- Fe2Ru2Ir5 (space group C2/m): r2SCAN mean Bader charge (Fe) 0.70 e, mean Bader charge (Ru) 0.14 e, mean Bader charge (Ir) -0.34 e
- CuSbTeO6 (space group P-31c), 121Sb Mössbauer resonance: r2SCAN isomer shift against InSb (Sb) 6.95 mm/s, quadrupole coupling (Sb) -3.01 mm/s, field gradient Vzz (Sb) 6.86 ×10²¹ V/m², field gradient's asymmetry (Sb) 0.00
- CmMnPO (space group P4/nmm): r2SCAN shifted to the HSE06 gap refractive index at long wavelengths 3.06, electronic permittivity 9.39, refractive index at 589 nm 3.61, birefringence at long wavelengths 0.391, birefringence at 589 nm 0.609, onset of direct absorption at 1 per μm 1.72 eV
- La3ZnSi3 (space group Imm2): r2SCAN magnetic moment 0.00 μB/atom
- CuAu4 (space group C2/m): r2SCAN unscreened plasma energy of free electrons 8.16 eV, least unscreened plasma energy over polarisations 8.01 eV, plasmonic quality −ε1/ε2 at 633 nm 1.7, sunlight absorbed by an opaque piece 21 %, daylight through a 10 nm film 46 %, width of hyperbolic range 0.00 eV
- Nb6GeSb (space group Pm-3): r2SCAN mean Bader charge (Nb) 0.38 e, mean Bader charge (Ge) -1.13 e, mean Bader charge (Sb) -1.18 e
- BaGaAs (space group C2/m): r2SCAN+rVV10 band centre from the Fermi level (filled shells, As 4s) -11.01 eV, electrons per atom (filled shells, As 4p) 4.2, band centre from the Fermi level (filled shells, As 4p) -2.90 eV
- La3ON2 (space group Immm): r2SCAN states at the Fermi level 0.24 per eV per atom